rocksalt scandium(III) nitride (space group Fm-3m, No. 225), Re_Sc, with 6.25% rhenium
functional: DFT-PBEsol
unit-cell parameter a: 4.440 angstrom
average of the 6 shortest interatomic distances from the doping site: 2.170 angstrom
relative change in volume per atom: -1.766 %

WAlO4 (space group C2/m), Sc substituting for W, 1 in 6
functional: optB88-vdW
M_tot per cell: 1 μ_B
largest single-site spin moment (m_max): 0.358 μ_B

Mg4MnSTe4 (space group I-4, No. 82), (100) slab, 19.7 Å thick film
functional: DFT-PBEsol
ionization potential: 5.05 eV

V7Si (space group I4/mmm, No. 139), (100) slab, 10.5 Å thick film
functional: DFT-PBEsol
work function: 4.67 eV

VNi2Si3 (space group P-4m2, No. 115), Bi_Si (site 1 of 3), with 16.7% bismuth
functional: PBEsol+SOC
remark: doubtful: the average over energy may be far from the value at the Fermi level itself, and can even change the other way
density of states within about 0.4 eV of the Fermi energy: 0.718 states/eV per atom

ZnNi2Se4 (space group I41/amd), neutral Zn interstitial, 28-atom cell, from the pure elements
functional: PET-OMat-S (machine-learned potential)
remark: doubtful: a label or description may not fit the structure that was computed
defect formation enthalpy ΔH_f: -0.07 eV

Cd3Se2Te (space group Fdd2)
functional: rev-vdW-DF2
theoretical maximum bandgap in the neighbourhood of the Fermi energy: 0.364 eV
theoretical HOMO-LUMO energy gap ΔE_HL: 0.364 eV

Hf3Ta4C7 (space group P-1, No. 2), Zr_Hf (site 2 of 2), 1-in-6 replacement
functional: DFT-r2SCAN
energy of substitution: 0.14 eV

MgY2Te4 (space group C2/m, No. 12), (010) slab, 4.3 Å thick film
functional: SCAN+rVV10
remark: doubtful: it includes the strain energy of another functional's geometry
surface formation energy: 0.44 J/m2

Bi2Se2ClI (space group P3m1), Ge substituting for Bi (6-fold site), 1 in 8
functional: r²SCAN+D3(BJ)
M_tot per cell: 1 μ_B
largest single-site spin moment (m_max): 0.233 μ_B

BeCd4SeS4 (space group P1, No. 1)
functional: DFT-HSE06
remark: doubtful: it includes the strain energy of another functional's geometry
E_mix (ref. BeCd4Se5 and BeCd4S5, both I-4): 2.479 meV atom⁻¹

Al6AsN5 (space group P31m)
functional: DFT-PBEsol
m_e*: 0.26 m₀